First-principles data

At the r²SCAN level, La2Cu2O2TeS (space group P4mm, no. 99) (remark: signs depend on the cell's orientation) shows a Pockels coefficient (r51) of 2.92 pm/V, a Pockels coefficient (r33) of 1.60 pm/V and a Pockels coefficient (r13) of -0.64 pm/V.
At the r²SCAN level, GaNbO4 (space group Pnc2) (remark: signs depend on the cell's orientation) shows a Pockels coefficient (r33) of 5.24 pm/V, a Pockels coefficient (r42) of 3.07 pm/V, a Pockels coefficient (r51) of 2.84 pm/V, a Pockels coefficient (r23) of 1.94 pm/V and a Pockels coefficient (r13) of 1.89 pm/V.
At the r²SCAN level, BiGeSbO6 (space group P312, no. 149) (remark: signs depend on the cell's orientation) shows a Pockels coefficient (r22) of 0.56 pm/V and a Pockels coefficient (r41) of -0.11 pm/V.
According to r2SCAN and r2SCAN+rVV10, Bi3GaS6 (space group Cmc21, no. 36) (remark: signs depend on the cell's orientation) has a Pockels coefficient (r42) of -10.1 pm/V, a Pockels coefficient (r23) of -6.19 pm/V, a Pockels coefficient (r33) of 4.99 pm/V, a Pockels coefficient (r51) of -4.95 pm/V and a Pockels coefficient (r13) of -4.05 pm/V.
At the r²SCAN level, LBO (lithium triborate) (space group Pna21, no. 33) (remark: signs depend on the cell's orientation) shows a Pockels coefficient (r42) of 0.46 pm/V, a Pockels coefficient (r51) of -0.26 pm/V, a Pockels coefficient (r23) of 0.25 pm/V, a Pockels coefficient (r33) of 0.20 pm/V and a Pockels coefficient (r13) of -0.06 pm/V.
At the r²SCAN level, Cs3B6H12S4Br (space group P63mc) (remark: signs depend on the cell's orientation) shows a Pockels coefficient (r33) of 0.46 pm/V, a Pockels coefficient (r13) of -0.25 pm/V and a Pockels coefficient (r51) of -0.11 pm/V.
At the r2SCAN and r2SCAN+rVV10 level, Ag3VSeS3 (space group R3m, no. 160) (remark: signs depend on the cell's orientation) shows a Pockels coefficient (r33) of 1.30 pm/V, a Pockels coefficient (r13) of 0.27 pm/V, a Pockels coefficient (r22) of -0.25 pm/V and a Pockels coefficient (r51) of 0.01 pm/V.
According to r²SCAN, Na3VO3S (space group R3c, no. 161) (remark: signs depend on the cell's orientation) has a Pockels coefficient (r13) of 2.04 pm/V, a Pockels coefficient (r51) of 1.58 pm/V, a Pockels coefficient (r33) of -1.20 pm/V and a Pockels coefficient (r22) of 0.47 pm/V.